Simulation summary

When W4SeTe7 (space group P3m1) is calculated with vdW-DF2 (remark: doubtful: the gap is so narrow that the bands may be inverted), the electron band mass is 0.62 m_e.